Simulation summary

Within PET-MAD-S 1.6 (machine-learned potential), the indium gallium aluminum arsenide InGaAlAs3 [P3m1, no. 156] is found to have an energy of formation of -0.45 eV per atom. Within PBEsol, intermetallic In5Ga3 [C2/m, no. 12] is found to have an energy of formation of 0.05 eV per atom. the ruthenium cobalt platinum silicide RuCo2PtSi8 [P2/m, no. 10] was studied in LDA (remark: doubtful: it includes the strain energy of another functional's geometry), where its energy of formation equals -0.51 eV per atom. Within PBEsol, intermetallic Fe2Pt3Ni3 [P4mm, no. 99] is found to have an energy of formation of -0.12 eV per atom. Within PET-OMat-S (machine-learned potential), the manganese iron nickel boride Mn2Fe5NiB4 [Pm, no. 6] is found to have an energy of formation of -0.29 eV per atom. the silver thallium vanadium fluoride Ag2TlVF7 [Imma, no. 74] was studied in PBE+U, where its energy of formation equals -2.20 eV per atom. Within PBE, InGa3As3Sb [Pmm2, no. 25] is found to have an energy of formation of -0.25 eV per atom. SnSi5Ge6 [Pm, no. 6] was studied in PBE, where its energy of formation equals 0.06 eV per atom.